Calculations on an added Sb atom (bonded to 2 Ge at 2.59 to 2.60 Å and 1 Si at 2.63 Å; 0.2 Å into the Si0.75Ge0.25 from the Si0.75Ge0.25/SiO2 interface at the channel's lower face) at a Si dangling bond (backed by two Ge and one Si) with Sb in place of the Si (charge 0; 0.2 Å into the Si0.75Ge0.25 from the Si0.75Ge0.25/SiO2 interface at the channel's lower face) in a stack of HfO2/SiO2 on strained Si0.75Ge0.25(001) lattice-matched in plane to Si with r2SCAN ΔSCF on HSE06 geometries (remark: atoms' shifts narrowly missed their lab check; one small model of the interface; the alloy is an ordered stand-in) yield a ΔEB(Sb 3d) relative to SbH3(g) (solid from E_VBM of Si0.75Ge0.25, gas from E_vac) of -7.88 eV.